Calculated properties

According to r2SCAN-D4//ωB97X-D3(BJ), the gas-phase ion-pair formation e⁻ + IrCp(CO)(N2) → IrCp(N2)⁻ + CO⁺ + e⁻ (remark: not checked against measurements) has an Eth (thermochemical, 0 K) of 15.45 eV.
According to r2SCAN-D4//ωB97X-D3(BJ), the F⁻ + GaBr₂⁺ ion-pair channel of gas-phase GaFBr₂ under electron impact (remark: not checked against measurements) has an Eth (thermochemical, 0 K) of 9.70 eV.
At the r2SCAN-D4//ωB97X-D3(BJ) level, the gas-phase dissociative electron attachment e⁻ + SiCl2(NCMe) → SiCl(NCMe) + Cl⁻ (NCMe: acetonitrile) (remark: not checked against measurements) shows an Eth (thermochemical, 0 K) of 0.28 eV.
According to B2GP-PLYP-D3(BJ)//ωB97X-D3(BJ), the Cl⁻ + InBr⁺ ion-pair channel of gas-phase InClBr under electron impact (remark: not checked against measurements) has an Eth (thermochemical, 0 K) of 7.54 eV.
At the ωB97M-V//ωB97X-D3(BJ) level, electron-impact cracking of Pt(CO)₂(PH₃) gas to Pt(CO)₂⁺ + PH₃ + 2e⁻ (remark: not checked against measurements) shows an Eth (thermochemical, 0 K) of 9.60 eV.
At the r2SCAN-D4//ωB97X-D3(BJ) level, electron-impact cracking of MoF₃Cl gas to MoF₃⁺ + Cl + 2e⁻ (remark: not checked against measurements) shows an Eth (thermochemical, 0 K) of 12.84 eV.
At the PBE0-D3(BJ)//ωB97X-D3(BJ) level, the gas-phase dissociative electron attachment e⁻ + SbH2Me → SbHMe + H⁻ (remark: not checked against measurements) shows an Eth (thermochemical, 0 K) of 2.13 eV.
At the CCSD(T)//ωB97X-D3(BJ) level, the gas-phase electron-impact dissociative ionization GaH₂I + e⁻ → H⁺ + GaHI + 2e⁻ (remark: not checked against measurements) shows an Eth (thermochemical, 0 K) of 16.88 eV.
According to r2SCAN-D4//ωB97X-D3(BJ), electron ionization of gaseous CH₂FCF₃ with neutral loss of CF₃ to leave CH₂F⁺ and 2 free electrons (parent molecule: 1,1,1,2-tetrafluoroethane) has an Eth (thermochemical, 0 K) of 13.05 eV.
According to ωB97M-V//ωB97X-D3(BJ), the gas-phase dissociative electron attachment e⁻ + CH2FO → CH2F⁻ + O (parent molecule: fluoromethoxy radical) (remark: not checked against measurements) has an Eth (thermochemical, 0 K) of 4.22 eV.
At the CCSD(T)//ωB97X-D3(BJ) level, dissociative electron ionisation of an isolated TiBr molecule into Ti⁺, neutral Br and 2 outgoing electrons (remark: not checked against measurements; includes a large, rough spin-orbit shift) shows an Eth (thermochemical, 0 K) of 10.65 eV.
At the ωB97M-V//ωB97X-D3(BJ) level, gas-phase negative ion formation via e⁻ + MnH(CO) → Mn(CO) + H⁻ (remark: not checked against measurements; a ligand is only loosely held, with no true bond) shows an Eth (thermochemical, 0 K) of 1.38 eV.
At the PBE0-D3(BJ)//ωB97X-D3(BJ) level, the gas-phase dissociative electron attachment e⁻ + SnMe2(OMe)2 → SnMe(OMe)2⁻ + CH3 (remark: not checked against measurements) shows an Eth (thermochemical, 0 K) of 0.46 eV.
At the CCSD(T)//ωB97X-D3(BJ) level, the gas-phase dissociative ionization e⁻ + ZrH2Cl2 → ZrHCl2 + H⁺ + 2 e⁻ (remark: not checked against measurements) shows an Eth (thermochemical, 0 K) of 16.60 eV.
According to B2GP-PLYP-D3(BJ)//ωB97X-D3(BJ), the gas-phase dissociative ionization e⁻ + SnMe3(NMe2) → SnMe2(NMe2)⁺ + CH3 + 2 e⁻ (remark: not checked against measurements) has an Eth (thermochemical, 0 K) of 8.68 eV.
At the PBE0-D3(BJ)//ωB97X-D3(BJ) level, the gas-phase electron-impact dissociative ionization BHBr₂ + e⁻ → H⁺ + BBr₂ + 2e⁻ (remark: not checked against measurements) shows an Eth (thermochemical, 0 K) of 17.86 eV.
At the CCSD(T)//ωB97X-D3(BJ) level, the gas-phase dissociative electron attachment e⁻ + Hf(NMe2)(OH) → Hf(OH)⁻ + NMe2 (remark: not checked against measurements) shows an Eth (thermochemical, 0 K) of 4.03 eV.
According to B2GP-PLYP-D3(BJ)//ωB97X-D3(BJ), the gas-phase dissociative ionization e⁻ + TeH(NHMe) → Te(NHMe) + H⁺ + 2 e⁻ (remark: not checked against measurements) has an Eth (thermochemical, 0 K) of 16.02 eV.
At the PBE0-D3(BJ)//ωB97X-D3(BJ) level, the gas-phase DEA pathway of Ga(CF₃)₂ with Ga(CF₃)⁻ as the ionic fragment and CF₃ as the neutral fragment (remark: not checked against measurements) shows an Eth (thermochemical, 0 K) of 0.45 eV.
At the r2SCAN-D4//ωB97X-D3(BJ) level, electron ionization of gaseous YCl₃(AsH₃) with neutral loss of YCl₃ to leave AsH₃⁺ and 2 free electrons (remark: not checked against measurements) shows an Eth (thermochemical, 0 K) of 10.43 eV.
At the PBE0-D3(BJ)//ωB97X-D3(BJ) level, gas-phase negative ion formation via e⁻ + CH₂SiH₃ → SiH₃CH + H⁻ (parent molecule: silylmethyl radical) (remark: not checked against measurements) shows an Eth (thermochemical, 0 K) of 3.74 eV.
At the r2SCAN-D4//ωB97X-D3(BJ) level, the gas-phase dissociative ionization e⁻ + HfF4(OMe2) → HfF3(OMe2) + F⁺ + 2 e⁻ (remark: not checked against measurements) shows an Eth (thermochemical, 0 K) of 24.51 eV.
At the PBE0-D3(BJ)//ωB97X-D3(BJ) level, the gas-phase dissociative electron attachment e⁻ + Si(iBu)Cl3 → SiCl3⁻ + iBu (remark: not checked against measurements) shows an Eth (thermochemical, 0 K) of 0.93 eV.
According to B2GP-PLYP-D3(BJ)//ωB97X-D3(BJ), the dissociative (e,2e) reaction of gas-phase HfCl₃(OSiH₃) leading to neutral HfCl₃ and structurally rearranged SiH₃O⁺ (remark: not checked against measurements) has an Eth (thermochemical, 0 K) of 12.35 eV.
According to PBE0-D3(BJ)//ωB97X-D3(BJ), the gas-phase ion-pair formation e⁻ + ZrCl4(PMe3) → ZrCl4⁻ + PMe3⁺ + e⁻ (remark: not checked against measurements) has an Eth (thermochemical, 0 K) of 7.10 eV.
At the B2GP-PLYP-D3(BJ)//ωB97X-D3(BJ) level, the gas-phase dissociative electron attachment e⁻ + MoMeCl4 → MoMeCl3 + Cl⁻ (remark: not checked against measurements) shows an Eth (thermochemical, 0 K) of -1.27 eV.
At the CCSD(T)//ωB97X-D3(BJ) level, the gas-phase dissociative electron attachment e⁻ + SnCl2(OMe) → SnCl(OMe) + Cl⁻ (remark: not checked against measurements) shows an Eth (thermochemical, 0 K) of -1.81 eV.
According to PBE0-D3(BJ)//ωB97X-D3(BJ), the gas-phase dissociative ionization e⁻ + ZrCl3(acac) → ZrCl2(acac) + Cl⁺ + 2 e⁻ (acac: acetylacetonato) (remark: not checked against measurements) has an Eth (thermochemical, 0 K) of 17.07 eV.
According to PBE0-D3(BJ)//ωB97X-D3(BJ), the gas-phase ion-pair formation e⁻ + Ir(allyl)(CO)3 → Ir(CO)3⁻ + allyl⁺ + e⁻ (remark: not checked against measurements) has an Eth (thermochemical, 0 K) of 8.39 eV.
According to ωB97M-V//ωB97X-D3(BJ), the gas-phase dissociative electron attachment e⁻ + B2(OH)4 → HOB(OH)B(O)OH⁻ + H (parent molecule: tetrahydroxydiboron) (remark: not checked against measurements) has an Eth (thermochemical, 0 K) of 1.59 eV.
At the CCSD(T)//ωB97X-D3(BJ) level, the gas-phase dissociative electron attachment e⁻ + SnMe3(OH) → SnMe2(OH)⁻ + CH3 (remark: not checked against measurements) shows an Eth (thermochemical, 0 K) of 1.04 eV.
According to ωB97M-V//ωB97X-D3(BJ), the gas-phase dissociative ionization e⁻ + SiCl(NHMe) → Si(NHMe) + Cl⁺ + 2 e⁻ (remark: not checked against measurements) has an Eth (thermochemical, 0 K) of 17.60 eV.